Formula  Case  Theory  Remark  Result
gas-phase reaction RhCp(CO)(PF3) → RhCp(CO) + PF3  -  r²SCAN-D4//PBE0-D3(BJ)  not checked against measurements; the program warned about an electronic state; a ground state's spin is unsure  BDE at 298 K 247.0 kJ mol⁻¹
magnesium monoxide  B–B complex (B(Mg)–B(Mg)), charge 0, C2 symmetry, local vibrational mode: the 6th highest of 6  r2SCAN  its lab check passed, but had no case like this; the structure may be metastable in r2SCAN; may lie within the host's longitudinal optical band  harmonic isotope shift for ¹¹B → ¹⁰B at both B atoms of the defect 17.6 1/cm; ¹⁶O → ¹⁸O isotope shift of the harmonic frequency for an O atom 1.49 Å from the defect B atom -3.8 1/cm
adlayer of RhCp on Rh(111)  A = 1.57 nm²  rev-vdW-DF2  not checked against measurements; lies above a mixture of thinner and denser layers in rev-vdW-DF2  adlayer formation energy per adsorbate at 1.3/nm², with bulk Rh, gaseous CH4 and gaseous H2 as reference states 5.09 eV; adlayer formation energy per adsorbate at 5.1/nm², with bulk Rh, gaseous CH4 and gaseous H2 as reference states 5.75 eV
trivalent Ge center back-bonded to two Ge atoms and one O atom near the Ge(001)/GeO2 interface  0.9 Å into the Ge from interface 1, total charge +1, reaction: Ge-H → bare Ge + H in a nearby bond  HISS  one path at one site in one model; not checked against measurements  energy of the transition state relative to the neutral passivated site alone and a hole at the valence edge of Ge 2.47 eV
a-HfO2 (6.7 F/nm²)  C atom (in C2H3O2; bonded to 2 O and C) of reacted acetic acid (split into C2H3O2 (on Hf) and H (on O)), at a coverage of 0.84/nm²  r²SCAN on r²SCAN+rVV10 geometries  one small patch, and a learned potential made the glass; the surface is metastable, as it has a lower form; other products may be lower; less sure, as electrons probably drifted into a level that the hole pulls down  C Bader charge (core-hole state, incl. hole charge) 0.48 e; extra electrons in the adsorbate's Bader volumes with the core hole relative to the ground state (overestimate of charge transfer) 0.25
random hcp Ru0.833Pt0.167 alloy  -  r2SCAN  -  cell parameter a 2.719 Å; lattice constant c 4.306 Å; mean Pt-Pt bond length 2.743 Å; Pt-Ru bond length (average) 2.713 Å; mean Ru-Ru bond length 2.682 Å
oxygen vacancy with incorporated sulfur near the interface between amorphous Al2O3 and the amorphous InGaZnO4 beneath it  5.1 angstroms inside the Al2O3 (amorphous) from interface 1  HISS  one site in one model; a metastable level in HSE06; includes a wider rearrangement of the stack; the same calculation in HSE06 missed its lab check  +4/+3 CTL referenced to the VBM of amorphous InGaZnO4 3.27 eV
alpha-quartz silicon(IV) oxide  Si self-interstitial, lowest formation energy configuration for each q  HSE06  a doubtful state; the supercell may bias an open shell's anisotropy; depends on the cell's size; not checked against measurements  formation enthalpy change ΔH_f of the defect (q = +1, E_F = E_VBM) at -1.5% hydrostatic volumetric strain 106 meV; formation enthalpy change ΔH_f of the defect (q = +1, E_F = E_VBM) at +1.5% hydrostatic volumetric strain -82 meV; change in defect formation energy at -2% biaxial strain in the (001) plane for charge state +1, with the Fermi level at the VBM 296 meV; change in defect formation energy at +2% biaxial strain in the (001) plane for charge state +1, with the Fermi level at the VBM -166 meV; E_form(ε = -1%) − E_form(ε = 0), uniaxial σ ∥ [100], q = +1, E_F = E_V, lowest-energy orientation 8 meV; E_form(ε = +1%) − E_form(ε = 0), uniaxial σ ∥ [100], q = +1, E_F = E_V, lowest-energy orientation -73 meV